With DD-PBE0 on HSE06 geometries, we obtain for hafnium-site vanadium in hafnon (hafnium silicate) (charge -1, spin 1, about Cs symmetry, nucleus: V with 7 O at 2.01 to 2.28 Å, part of the defect and with the most spin) (remark: transition-metal guests' couplings missed their lab check; the orbital term is left out, and may be large) an isotropic ⁵¹V hyperfine coupling a of -154 MHz and an axial ⁵¹V hyperfine coupling b (A∥ = a + 2b) of 35.3 MHz. With DD-PBE0 on HSE06 geometries, we obtain for Be on Si's site next to vanadium (V, which isn't a vacancy) on Si's site in 4H-SiC [P63mc] (4H polytype, charge 0, spin 1/2, on the hexagonal site of Si and the quasi-cubic site of Si, about C1 symmetry, nucleus: V with 4 C at 1.85 to 1.97 Å, part of the defect, 4.45 Å from the atom with the most spin) (remark: transition-metal guests' couplings missed their lab check) an isotropic ⁵¹V hyperfine coupling a of -0.18 MHz and an axial ⁵¹V hyperfine coupling b (A∥ = a + 2b) of 1.74 MHz.